DFT results

| formula | symmetry | system | method | remark | result |
|---|---|---|---|---|---|
| Cr(CO)6 adsorbed on fluorinated monoclinic HfO2(-111), with 18.3 F per nm² | - | coverage 0.76 per nm², intact | r2SCAN+rVV10 | the surface is metastable, as it has a lower form; a bond of the surface opens | Bader charge on the adsorbate (net, positive for electron loss) 0.05 e; E<sub>vac</sub>(after adsorption) − E<sub>vac</sub>(before adsorption) -0.49 eV |
| OH-terminated 4H-SiC(0001) (one OH per surface Si) with 6.1 OH/nm² replaced by Cl | - | removal of one surface atom as SiCl4(g), surface area of 0.98 nm² per cell | r2SCAN+rVV10 | not checked against measurements; an upper bound; on the hexagonally stacked one of this polytype's two terraces; the starting surface has a lower form | energy required for removal at the least strongly held site found, any ligands being taken from the surface 8.31 eV |
| quartz (SiO<sub>2</sub>) | P3<sub>2</sub>21, trigonal | vacancy–hafnium complex (VO–HfSi), charge 0, atom: Si with 3 O at 1.64 to 1.65 Å, 1.5 Å from the defect | PBEsol ΔSCF on r2SCAN geometries | such values missed their lab check; the frozen core may make Si's shifts 10 to 20% too large | Si 2p core-level shift (CLS) referenced to the ideal bulk crystal -1.43 eV |
| Br<sub>2</sub>/H/Si<sub>0.5</sub>Ge<sub>0.5</sub>(100)-(2×1) with 1 ML H, i.e. one H per surface dimer atom | - | 0.82 intact molecules per nm² | r2SCAN+rVV10 | one random arrangement of the alloy; at best metastable, as a reacted form is lower in r2SCAN+rVV10 | Bader charge on the adsorbate (net, positive for electron loss) -0.18 e; E<sub>vac</sub>(after adsorption) − E<sub>vac</sub>(before adsorption) 0.45 eV |
| reaction Al(CH3CH(CH2)CH3)2(dmap)* → Al(CH3CH(CH2)CH3)2* + dmap* on Al/Ni-terminated NiAl(110) | - | dmap: 1-dimethylamino-2-propoxide | r2SCAN+rVV10//rev-vdW-DF2 | the same calculation in rev-vdW-DF2 missed its lab check; only an estimate, as no saddle converged | E<sub>TS</sub> − E<sub>IS</sub>, with the adsorbed reactant as initial state 0.84 eV; saddle-point energy with respect to the gaseous reactant -1.12 eV |
| the reaction BHN(C(CH3)(NCH3))(CH3)* → Me-amd* + BH* on Rh(111) | - | Me-amd: N,N'-dimethylacetamidinate | rev-vdW-DF2 | this method missed its lab check; only an estimate, as no saddle converged | E<sub>TS</sub> − E<sub>IS</sub>, with the adsorbed reactant as initial state 0.79 eV |
| rock-salt SnSb | Fm-3m | - | RPBE + Boltzmann transport with electron-phonon scattering | the same calculation in r2SCAN missed its lab check; without dispersion, so weakly bound layers or chains may lie too far apart; the phonons aren't converged | phonon contribution to the electrical resistivity at 295 K 14.3 uOhm cm; carrier mean free path of the electrons at 295 K, as the ρλ product over the electron-phonon resistivity 6.49 nm |
| zincblende CdS | - | tungsten-on-cadmium substitution (WCd) | DFT (r2SCAN) | - | d<sub>min</sub>(W–S), q = +4 2.19 Å; tungsten displacement from the lattice site in the +4 charge state 0.02 Å |
| gaseous AlBr⁺ | - | doublet, cation of: aluminium monobromide | ωB97X-D3(BJ) | - | zero-point energy 0.030 eV; ω<sub>e</sub> 479 cm-1 |
| amorphous oxide with a metal composition of In:Ga:Zn = 2:1:2 | - | O atom (bonded to 3 In; 3.73 Å from the defect) at interstitial H (charge -1; as a hydroxyl; nearest metals In at 2.6 Å, In at 2.6 Å, Zn at 2.7 Å, Zn at 2.8 Å and Zn at 3.0 Å) | DFT (r2SCAN) | such values missed their lab check; a learned potential made the glass; it may ionize in a larger cell; metals trap two of the electrons, and in HSE06 such forms are almost never as stable as charge +1; includes a lasting rearrangement of the glass | ¹⁷O quadrupole coupling constant (C_Q) 6.08 MHz; quadrupolar asymmetry parameter η<sub>Q</sub> 0.24 |
| gas-phase ion-pair formation e⁻ + CF2=CFCH=CH2 → C2F3⁻ + C2H3⁺ + e⁻ | - | parent molecule: 1,1,2-trifluoro-1,3-butadiene | B2GP-PLYP-D3(BJ)//ωB97X-D3(BJ) | not checked against measurements | 0 K thermochemical threshold energy 11.60 eV |
| hexagonal GaN | - | gallium vacancy (VGa), charge 0, spin 3/2, about C3v symmetry, nucleus: Ga with 4 N at 1.94 to 1.96 Å, 4.93 Å from the atom with the most spin | r2SCAN on HSE06 geometries | the isotropic part lacks core polarization; in a test radical the isotropic part was over 25% off the all-electron value | Fermi contact term for ⁶⁹Ga -3.40 MHz; ⁶⁹Ga anisotropic hyperfine parameter b (A∥ = a + 2b) -0.07 MHz |